Computed values

| compound | symmetry | method | result |
|---|---|---|---|
| Bi2MnPtO8 | Cmmm, orthorhombic | r²SCAN | elastic modulus c44 55.6 GPa; elastic modulus c55 93.8 GPa; elastic modulus c66 23.5 GPa |
| TiTaS4 | C2/m, monoclinic | r²SCAN+rVV10 | elastic modulus c11 47.0 GPa; elastic modulus c12 18.6 GPa; elastic modulus c13 30.7 GPa; elastic modulus c22 176 GPa; elastic modulus c23 24.8 GPa; elastic modulus c33 132 GPa |
| Y4Mg5Ag | C2/m, monoclinic | r²SCAN | elastic modulus c46 -11.2 GPa |
| Ni5Cu2Ga2 | C2/m | r²SCAN | elastic modulus c11 231 GPa; elastic modulus c12 139 GPa; elastic modulus c13 173 GPa; elastic modulus c22 240 GPa; elastic modulus c23 164 GPa; elastic modulus c33 218 GPa |
| Na2Sb2(C2O4)F6 | C2/c, monoclinic | r²SCAN | elastic modulus c44 11.9 GPa; elastic modulus c55 16.2 GPa; elastic modulus c66 22.6 GPa; elastic modulus c15 -14.9 GPa; elastic modulus c25 -10.9 GPa; elastic modulus c35 1.5 GPa |
| Pd2PtCu5 | I4/mmm, tetragonal | r²SCAN | elastic modulus c11 237 GPa; elastic modulus c12 135 GPa; elastic modulus c13 171 GPa; elastic modulus c33 201 GPa; elastic modulus c44 98.9 GPa; elastic modulus c66 65.4 GPa |
| BiIn2SbO8 | Cmmm | r²SCAN | elastic modulus c11 409 GPa; elastic modulus c12 20.7 GPa; elastic modulus c13 140 GPa; elastic modulus c22 270 GPa; elastic modulus c23 121 GPa; elastic modulus c33 365 GPa |
| RhInBi | F-43m | r²SCAN | elastic modulus c11 146 GPa; elastic modulus c12 75.9 GPa; elastic modulus c44 25.2 GPa |
| Zr2B | Cmcm, orthorhombic | r²SCAN | elastic modulus c11 240 GPa; elastic modulus c12 94.6 GPa; elastic modulus c13 58.8 GPa; elastic modulus c22 145 GPa; elastic modulus c23 74.0 GPa; elastic modulus c33 289 GPa |
| SrAg2AuIn | Imm2, orthorhombic | r²SCAN | elastic modulus c11 68.8 GPa; elastic modulus c12 53.3 GPa; elastic modulus c13 55.8 GPa; elastic modulus c22 73.2 GPa; elastic modulus c23 57.9 GPa; elastic modulus c33 99.1 GPa |
| Zn3Sn2O7 | Cmc21 | r²SCAN | elastic modulus c44 80.4 GPa; elastic modulus c55 67.5 GPa; elastic modulus c66 85.3 GPa |
| LaBiO2Se | P2_1/m, monoclinic | r²SCAN | elastic modulus c11 110 GPa; elastic modulus c12 49.2 GPa; elastic modulus c13 59.9 GPa; elastic modulus c22 127 GPa; elastic modulus c23 53.1 GPa; elastic modulus c33 149 GPa |